Calculated properties

compound, symmetry, case, method, remark, result
FeGaPt3 (010) surface, "C2/c, #15", 14.5 Å slab, HSEsol, -, net spin moment 0.84 μ_B/atom
Y5AuCu4, P4/mmm, "(101) surface, 10.2 Å film", hybrid DFT (HSE06), -, workfunction 3.40 eV
Al3As2InP2, "P-4m2, #115", "Be replacing Al (next to 2 As and 2 P), 1 out of 12", DD-RSH-CAM, "doubtful: the k-mesh, or the interpolation on it, may be too coarse", cell spin magnetic moment 1 μ_B; maximum local spin moment 0.124 μ_B
AlGa5N3Sb3, "Cm, #8", -, DFT (PBEsol), -, ΔEf -0.10 eV atom⁻¹
GdCrO3, Pnma, "(100) surface, 11.0 Å film", hybrid DFT (HSE06), not the ground state, maximum local spin moment 6.943 μ_B
CuInLa (10-10) surface, "P-62m, #189", 12.9 Å slab, hybrid DFT (HSE06), -, workfunction 2.77 eV
Ge2SbTeSe2, Pm, -, DFT (r2SCAN), -, DOS within ~0.4 eV of EF 0.205 states/eV per atom
Cd4S2SeTe, "Amm2, #38", -, PBE0@PBE, -, calculated energy gap 1.83 eV
SbSe8V4, "I-4m2, #119", "neutral H interstitial, 26-atom supercell", hybrid DFT (HSE06), -, cell spin magnetic moment 9.369 μ_B; maximum local spin moment 1.757 μ_B
Cr2TaNbC4, R-3m, -, PBEsol+DMFT, -, long-time d-shell moment in the paramagnet (maximum over sites) 1.076 μ_B; largest unscreened (instantaneous) d-shell local moment 2.140 μ_B
double perovskite La2O6PtZn (010) surface, -, 5.7 Å slab, vdW-DF, -, workfunction 4.99 eV
L12 Ni3Sn, "Pm-3m, #221", "Ge replacing Sn, 1 out of 8", DFT (PBEsol), -, DOS within ~0.4 eV of EF 0.842 states/eV per atom
MgPdTi, "P4/nmm, #129", "Ta replacing Ti, 1 out of 8", DFT (r2SCAN), -, cell length a 3.163 Å; c 10.09 Å; average bond length at the dopant site (14 nearest neighbors) 2.944 Å; volume change per atom 0.371 %
Nb4Mo5, P-3m1, -, DFT (PBEsol), -, DOS within ~0.4 eV of EF 0.557 states/eV per atom
Sn3Y5 (101) surface, "I4/mcm, #140", 10.8 Å slab, optPBE-vdW, doubtful: it includes the strain energy of another functional's geometry, surface energy per unit area 1.02 J/m^2
Mg4SnSb, P4/mmm, "(101) surface, 11.8 Å film", hybrid DFT (HSE06), -, workfunction 2.72 eV
Cu8Sb (110) surface, "I4/mmm, #139", 11.0 Å slab, MS1, doubtful: it includes the strain energy of another functional's geometry, surface energy per unit area 1.70 J/m^2
Hf6In5Sb (010) surface, "Cmmm, #65", 13.2 Å slab, hybrid DFT (HSE06), -, calculated energy gap 0.00 eV
GaIn5P2Sb4, "Cm, #8", "neutral Cu interstitial, 24-atom supercell", DFT (r2SCAN), -, DOS within ~0.4 eV of EF 0.157 states/eV per atom
Al2HgSeTe3, "P1, #1", "S replacing Se, 1 out of 5", hybrid DFT (HSE06), -, substitution energy E_sub -0.15 eV
NpO2F2 (neptunyl fluoride), "R-3m, #166", "nanosheet, 2-layer slab", r2SCAN+D3(BJ), -, net spin moment 0.20 μ_B/atom
Al3CuGa2Y3 (10-10) surface, "P-62m, #189", 17.9 Å slab, hybrid DFT (HSE06), -, workfunction 3.23 eV
Al3Cu2RhSc3, "P-62m, #189", -, vdW-DF3-opt1, -, calculated energy gap 0.00 eV
Cu3Mg2Ni, "R-3m, #166", "neutral vacant Mg site, 24-atom supercell", DFT (r2SCAN), -, mean outward displacement of first-shell atoms from the defect site -0.018 Å; largest host-atom relaxation distance 0.247 Å
As2Cr3Hf3P, "P-6, #174", -, hybrid DFT (HSE06), -, ΔEf -0.47 eV atom⁻¹
PdAl2, Fm-3m, "Li substituting for Al, 1 in 32", optB86b-vdW, doubtful, DOS within ~0.4 eV of EF 0.362 states/eV per atom
Al10Nb3Ti3, "Cmmm, #65", "Zr replacing Nb (next to 12 Al), 1 out of 6", DFT (PBEsol), -, DOS within ~0.4 eV of EF 0.537 states/eV per atom
Al2SeTe, "P3m1, #156", "Ge replacing Al (site 2 of 4), 1 out of 16", r2SCAN+D3(BJ), doubtful, substitution energy E_sub 1.86 eV
Ga2Mg3N8P2Zn, "P1, #1", -, r2SCAN+D3(BJ)-ATM, -, ⟨ε∞⟩ 4.517; zero-frequency electronic refractive index (directional average) 2.125
B2Ir2Y (010) surface, "Fddd, #70", 4.6 Å slab, HSE12, -, DOS within ~0.2 eV of EF 0.491 states/eV per atom
β-magnesium molybdate, -, "Pd replacing Mo (site 2 of 2), 1 out of 4", DFT (PBEsol), -, calculated energy gap between occupied and unoccupied states 0.417 eV
Ge13Sn, "Imm2, #44", -, GFN1-xTB (tight binding), -, DOS within ~0.4 eV of EF 0.074 states/eV per atom